r2SCAN predicts that InAl2P3 (indium aluminum phosphide) in Cc has a highest linear electro-optical (Pockels) coefficient of 1.63 pm/V, a largest product of the cubed refractive index and the Pockels coefficient of 37.0 pm/V and a largest electro-optic n³r normalised to the permittivity along the field of 3.54 pm/V.
r2SCAN predicts that Ca4Mg3H14 (calcium magnesium hydride) in P-62m has a highest linear electro-optical (Pockels) coefficient of 0.58 pm/V, a largest product of the cubed refractive index and the Pockels coefficient of 4.81 pm/V and a largest electro-optic n³r normalised to the permittivity along the field of 0.34 pm/V.
r2SCAN gives KMgBO3 in P2_13 a highest linear electro-optical (Pockels) coefficient of 0.10 pm/V, a largest product of the cubed refractive index and the Pockels coefficient of 0.36 pm/V, a largest electro-optic n³r normalised to the permittivity along the field of 0.06 pm/V and a real part of the refractive index of 1.54.
r2SCAN predicts that Mg2ZnSe2S in Cmc2_1 has a highest linear electro-optical (Pockels) coefficient of 0.32 pm/V, a largest product of the cubed refractive index and the Pockels coefficient of 3.15 pm/V and a largest electro-optic n³r normalised to the permittivity along the field of 0.43 pm/V.
r2SCAN gives β-CdP2 in P43212 a highest linear electro-optical (Pockels) coefficient of 0.09 pm/V, a largest product of the cubed refractive index and the Pockels coefficient of 2.41 pm/V and a largest electro-optic n³r normalised to the permittivity along the field of 0.22 pm/V.
r2SCAN predicts that Ba3Ti2O7 (barium titanium oxide) in Fmm2 has a highest linear electro-optical (Pockels) coefficient of 23.5 pm/V, a largest product of the cubed refractive index and the Pockels coefficient of 249 pm/V and a largest electro-optic n³r normalised to the permittivity along the field of 7.46 pm/V.
r2SCAN predicts that chalcopyrite BeSnP2 has a highest linear electro-optical (Pockels) coefficient of 1.26 pm/V, a largest product of the cubed refractive index and the Pockels coefficient of 40.0 pm/V and a largest electro-optic n³r normalised to the permittivity along the field of 3.39 pm/V.
r2SCAN predicts that TlCd(NO2)3 in R3 has a highest linear electro-optical (Pockels) coefficient of 5.21 pm/V, a largest product of the cubed refractive index and the Pockels coefficient of 31.1 pm/V and a largest electro-optic n³r normalised to the permittivity along the field of 2.89 pm/V.
r2SCAN predicts that Bi(SeO3)Cl in P2_12_12_1 has a highest linear electro-optical (Pockels) coefficient of 4.00 pm/V, a largest product of the cubed refractive index and the Pockels coefficient of 30.8 pm/V and a largest electro-optic n³r normalised to the permittivity along the field of 1.86 pm/V.
r2SCAN predicts that PZT 75/25 in Cm has a highest linear electro-optical (Pockels) coefficient of 12.9 pm/V, a largest product of the cubed refractive index and the Pockels coefficient of 169 pm/V and a largest electro-optic n³r normalised to the permittivity along the field of 5.99 pm/V.
r2SCAN predicts that Cu3NbSe3S in R3m has a highest linear electro-optical (Pockels) coefficient of 0.96 pm/V, a largest product of the cubed refractive index and the Pockels coefficient of 17.0 pm/V and a largest electro-optic n³r normalised to the permittivity along the field of 2.41 pm/V.
r2SCAN predicts that AgSiBO4 in I-4 has a highest linear electro-optical (Pockels) coefficient of 0.72 pm/V, a largest product of the cubed refractive index and the Pockels coefficient of 3.77 pm/V and a largest electro-optic n³r normalised to the permittivity along the field of 0.58 pm/V.